DFT results

* Au grain-boundary diffusion in the Σ = 11 (113)[1-10] symmetric tilt GB of FCC Cu: GGA-PBEsol (remark: the same calculation in r2SCAN missed its lab check) energy change on segregation from the lowest-energy site in bulk Cu (negative if energetically favourable) -0.25 eV